Formula  Symmetry  Case  Theory  Remark  Result
CeCo2Si2  I4/mmm  -  MS2  -  average DOS within approximately ±0.2 eV of the Fermi level 0.808 states/eV per atom
Ba4Zn3Al  Pmm2  +1.5% shear strain between [100] and [001]  r2SCAN  -  average DOS within approximately ±0.2 eV of the Fermi level 0.706 states/eV per atom; energy relative to the unstrained structure 0.104 meV per atom; shear stress τ 0.098 GPa
CeRu2CP  Cmcm  -  PBEsol  -  average DOS within approximately ±0.2 eV of the Fermi level 1.216 states/eV per atom
TaV2Cr4Mo  Pmmm  -  optB86b-vdW  -  average DOS within approximately ±0.2 eV of the Fermi level 0.672 states/eV per atom
BaLaPd2P2  P-3m1  -3.6% biaxial strain in the (0001) plane  r2SCAN  -  average DOS within approximately ±0.2 eV of the Fermi level 0.271 states/eV per atom; energy relative to the unstrained structure 42.46 meV per atom; average in-plane stress (σxx + σyy)/2 (tensile > 0) -8.589 GPa
Pt2Cu2Ga  R-3m  -  PBEsol  -  average DOS within approximately ±0.2 eV of the Fermi level 0.563 states/eV per atom; arithmetic mean of the Voigt and Reuss shear moduli 57.61 GPa; E_VRH 157.1 GPa; c11 292.6 GPa; c12 164.3 GPa; c13 126.4 GPa
WAu5  P-62m  -  PBEsol  -  average DOS within approximately ±0.2 eV of the Fermi level 0.584 states/eV per atom
Sr2NiI  P21/m  -  PBEsol  -  average DOS within approximately ±0.2 eV of the Fermi level 0.592 states/eV per atom
Au5NiP  P4/mmm  -  HSE06  -  average DOS within approximately ±0.2 eV of the Fermi level 0.391 states/eV per atom
Ni2CuAl5  Imm2  on the lattice of Ni2AgAl5  r2SCAN  -  average DOS within approximately ±0.2 eV of the Fermi level 0.402 states/eV per atom
TiCu2  Cmmm  -  r2SCAN  -  average DOS within approximately ±0.2 eV of the Fermi level 0.834 states/eV per atom
BaAuLiGe2  I-4m2  -  LDA+SOC  -  average DOS within approximately ±0.2 eV of the Fermi level 0.416 states/eV per atom
Ca5Au4Ga  P4/mmm  -  PBEsol  doubtful  average DOS within approximately ±0.2 eV of the Fermi level 0.663 states/eV per atom
SrCu  I4/mmm  -  r2SCAN  -  average DOS within approximately ±0.2 eV of the Fermi level 0.453 states/eV per atom; total energy with respect to the P63/mmc structure 99.13 meV per atom
PtAg  Pm-3m  -  WC  -  average DOS within approximately ±0.2 eV of the Fermi level 1.224 states/eV per atom; average electron speed at the Fermi level 3.170 10⁵ m/s
CoIr3  Pm-3m  +2.4% biaxial strain in the (001) plane, other dimensions held  SCAN+rVV10  -  average DOS within approximately ±0.2 eV of the Fermi level 1.336 states/eV per atom; average electron speed at the Fermi level 4.138 10⁵ m/s; energy relative to the unstrained structure 39.97 meV per atom; average in-plane stress (σxx + σyy)/2 (tensile > 0) 19.08 GPa